DFT results

compound & space group & method & result \\
\hline
BaCdAsF & No. 129 & r²SCAN with spin–orbit coupling & undoped Seebeck coefficient (600 K) -464 μV/K; undoped Seebeck coefficient (900 K) -299 μV/K \\
rhombohedral perovskite CsGeI$_{3}$ & - & r²SCAN+rVV10 & formation energy -0.9 eV per atom \\